## TiNiGe$_{4}$ (F222, no. 22)
PBEsol results
average DOS within approximately ±0.2 eV of the Fermi level: 0.536 states/eV per atom

## MnBAsO (Pmc2$_{1}$, no. 26), P = 3 GPa
r2SCAN results
highest spin moment of any atom: 3.738 μ_B

## beta-TeO$_{2}$ (Pbca, no. 61), P = 8 GPa
vdW-DF2 results
direction-averaged hole mass m$_{h}$ (harmonic mean): 0.816 mₑ

## C$_{10}$H$_{4}$N$_{2}$S$_{2}$ (P-1, no. 2)
DD-r2SCANH results
calculated min. direct gap: 4.057 eV

## WMo$_{3}$S$_{7}$Te (P3m1, no. 156)
r2SCAN+D3(BJ) results
formation energy: -0.9 eV per atom

## Cu$_{2}$TiSe$_{2}$Te (Imm2, no. 44), +3% biaxial strain parallel to (001)
PBEsol results
remark: doubtful: the gap is so narrow that the bands may be inverted
direction-averaged hole mass m$_{h}$ (harmonic mean): 0.398 mₑ

## Ba$_{2}$WCuO$_{6}$ (I4/mmm, no. 139), biaxially strained by +2% in the (001) plane, cell otherwise fixed
r2SCAN results
highest spin moment of any atom: 0.690 μ_B
strain energy: 10.97 meV/atom
average of the two in-plane principal stresses (tension taken as positive): 6.528 GPa

## Nb$_{2}$Cu (I4/mcm, no. 140), at the lattice parameters of Nb$_{2}$Pt
r2SCAN results
nearest-neighbor distance averaged over all atoms: 2.701 angstrom
mean Cu-site bond distance (CN = 10): 2.720 angstrom